First-principles data

r2SCAN predicts that Ta3W (P4/nmm) has a bulk elastic modulus of 225 GPa. r2SCAN predicts that GaBiCaB2O7 (Cmm2) has a bulk elastic modulus of 153 GPa. r2SCAN+rVV10 gives Fr6Te2S (I4/mmm) a bulk elastic modulus of 13 GPa. r2SCAN gives Cu3Co2Y (Pmma) a bulk elastic modulus of 122 GPa. r2SCAN gives SrYAlTiO6 (P21) a bulk elastic modulus of 192 GPa. r2SCAN predicts that Tc4WTaZr4C5 (P4mm) has a bulk elastic modulus of 266 GPa. r2SCAN gives TaNS (Pmmn) a bulk elastic modulus of 46 GPa. r2SCAN+U gives WO2 (Pbcn) a bulk elastic modulus of 254 GPa. r2SCAN predicts that Ca2CN2Cl2 (C2/m) has a bulk elastic modulus of 54 GPa. r2SCAN gives Pt2CoFe (I4/mmm) a bulk elastic modulus of 220 GPa. r2SCAN predicts that Mn7W3Nb3 (R3m) has a bulk elastic modulus of 154 GPa. r2SCAN gives Mn3BN (Cmcm) a bulk elastic modulus of 147 GPa.